First-principles data

Crystal; Space group; System; Functional; Remark; Conduction band minimum below the vacuum level [eV]
S3TeW2; #12; sheet, thickness of 3 layers; rVV10; doubtful; 4.62
Pb5S4Se2Sn; #164; (10-10)-oriented surface, film 7.3 angstroms in thickness; SOGGA; -; 4.08
Br6Ge2Pb; -; neutral Br vacancy (VBr) (next to 3 Ge) in a sheet, calculated in a cell of 27 atoms; GGA-PBEsol; -; 4.64
Se5Tl2; #12; (010)-oriented surface, film 12.3 angstroms in thickness; WC; -; 4.24
LuO3Sc; #62; (100)-oriented surface, film 8.4 angstroms in thickness; r2SCAN+rVV10; -; 2.63
MgO2Zn; #115; (100)-oriented surface, film 14.6 angstroms in thickness; GGA-PBEsol; -; 3.84
Ag2S3Sb; #44; (100)-oriented surface, film 9.2 angstroms in thickness; LDA; -; 4.77
Mo2S2SeTe; -; sheet; r2SCAN+rVV10; doubtful; 3.67
NaSrAs; F-43m; (110) surface, 10.1 Å film; SOGGA; -; 2.64
AsLiSn; #166; (10-11)-oriented surface, film 14.4 angstroms in thickness; HSE03; -; 3.16
Pt2Se5TeZr; #8; sheet, 1 monolayer; r2SCAN+rVV10; doubtful; 4.50
F6SrTi; #166; (11-20)-oriented surface, film 14.3 angstroms in thickness; GGA-PBEsol; doubtful: this method may have relaxed the cell to another structure than the given one; 4.65
WAlO4; C2/m; (110) surface, 4.8 Å film; r2SCAN+rVV10; -; 3.86
Rb2Se5; #12; (010)-oriented surface, film 12.7 angstroms in thickness; MGGAC; -; 3.13
barytocalcite BaC2CaO6; -; (010)-oriented surface, film 7.8 angstroms in thickness; r²SCAN; -; 1.18
Ag2S2SnTe; #36; (100)-oriented surface, film 12.3 angstroms in thickness; GAM; -; 4.02